melt-quenched amorphous InGaZnO4 (quench rate 270 K/ps), In atom (bonded to 5 O and 1 H; to 6 O without the defect; 2.31 Å from the defect) at an O vacancy holding two H (charge 0; as two H on metals; the missing O was bonded to 2 In, 1 Ga and 1 Zn; nearest metals Ga at 1.8 Å, In at 2.2 Å, In at 2.3 Å, Zn at 2.3 Å and In at 3.6 Å); LAK on r2SCAN geometries (remark: such values missed their lab check, which had only other elements; a learned potential made the glass); ¹¹⁵In NMR quadrupolar coupling parameter C_Q: 222 MHz